First-principles data

Q: What does r²SCAN+U give for CuAuCrO5 (P-1, #2)?
A: The density is 5.11 g/cm³ and the energy above competing phases is 84 meV/atom.